Computed values

Task: estimate the HSE06 ΔSCF result for an O atom (bonded to 1 Si at 1.61 Å and 1 Sb at 1.96 Å with an angle of 151°; bonded to the added Sb; 0.1 Å into the amorphous SiO2 from the Si0.75Ge0.25/SiO2 interface at the channel's lower face) at a Si dangling bond (backed by two Ge and one O) with Sb in place of the Si (charge 0; at the Si0.75Ge0.25/SiO2 interface at the channel's lower face) in a stack of HfO2 with an interfacial layer of SiO2 on Si0.75Ge0.25(001) strained to match silicon (remark: atoms' shifts narrowly missed their lab check; one small model of the interface; the alloy is an ordered stand-in).
Answer: defect-induced shift in the O 1s binding energy of the same atom -0.85 eV

Task: estimate the LAK ΔSCF on r2SCAN geometries result for an O atom (of a hydroxyl; neighbours Zn at 2.03 Å (which has 3 O), In at 2.26 Å (5 O), In at 2.27 Å (6 O); H at 0.987 Å; 0.99 Å from the defect) at an O vacancy holding two H (charge +2; as one H on metal and a hydroxyl; the missing O was bonded to 3 In and 1 Zn; nearest metals In at 1.8 Å, Zn at 2.0 Å, In at 2.4 Å, In at 2.6 Å and Ga at 3.5 Å) in InGaZnO4 (amorphous) (remark: a learned potential made the glass; includes a lasting rearrangement of the glass; without the cell's charged background, about 0.2 eV higher per unit of positive charge).
Answer: O 1s binding energy relative to the average for oxygen in the defect-free film 2.04 eV